Computed values

r2SCAN with HSE06 band edges gives Nb on AlAs(110) (remark: this method failed a lab check: a barrier's change between two contacts on one III–V crystal; this method failed a lab check: a barrier's change between two nitrides or other such compounds on Si or Ge) a Schottky barrier to the conduction band of 0.58 eV and a Schottky barrier to the valence band of 1.41 eV.
r2SCAN with HSE06 band edges gives a Ti3Ga contact to H-terminated diamond(100) (remark: this method failed its lab check) a Schottky barrier to the conduction band of 4.50 eV and a Schottky barrier to the valence band of 0.80 eV.